Computed values

cubic Y2O3 in Ia-3, Zr on Y's site next to interstitial H, charge 0, on the Y site with 6 O at 2.28 Å, atom: Y with 6 O at 2.23 to 2.43 Å and 1 H at 2.28 Å, 2.3 Å from the defect by PBEsol ΔSCF on r2SCAN geometries (remark: such values missed their lab check, which had only other elements) → Y 3d XPS chemical shift vs. the equivalent site in the defect-free crystal 0.03 eV, ΔEB(Y 3d) relative to the perfect-crystal Y site average 0.01 eV